Task: estimate the DFT (r2SCAN) result for V2WO8 [Cm].
Answer: effective mass of electrons along the crystallographic b axis 0.61 m0, electron effective mass at 5° from the normal to the bc plane 2.9 m0 and me* at 5° from c 11 m0

Task: estimate the r2SCAN+rVV10 result for orthorhombic La4C2Cl5 [Immm, No. 71].
Answer: imaginary dielectric function ε2 (interband only) at 3 eV 3.6 and imaginary dielectric function ε2 (interband only) at 5 eV 1.9

Q: What does DFT (r2SCAN) give for cubic PtInSb [F-43m, No. 216]?
A: The L* value is 75, the CIELAB a* (+ red, − green) is -1, the CIE b* is -9 and the CIELAB chroma C* is 9.

Q: What does DFT (r2SCAN) give for the 193Ir nuclear gamma resonance (NGR) spectrum of tetragonal HfRuIr6 [P4/mmm, No. 123]?
A: The mean isomer shift δ with respect to metallic iridium is 0.44 mm/s.

Q: What does r2SCAN+rVV10 give for Rb2AcPuTe4 [P2/m]?
A: The highest spin moment in any atom-centred sphere is 4.99 μB.

Task: estimate the DFT (r2SCAN) result for Pd8SnGe2 [C2/m].
Answer: cell volume per atom 16 Å³/atom

Q: What does r2SCAN shifted to the HSE06 gap give for Rb3In(OH)6 [R-3c]?
A: The photon energy hν at the 1 per micron onset of direct absorption is 5.17 eV, the calculated onset–gap separation (E_onset − E_gap) is 0.30 eV, the photon energy hν at the 10 per micron onset of direct absorption is 6.01 eV, the absorption coefficient at 589 nm from direct transitions is 0.00 per μm and the η_max of an ideal 0.5 μm thick solar cell (direct transitions only) is 0.0 %.

Q: What does hybrid DFT (HSE06) give for tetragonal Li3CuI4 [I-42m, No. 121]?
A: The calculated band gap is 4.4 eV.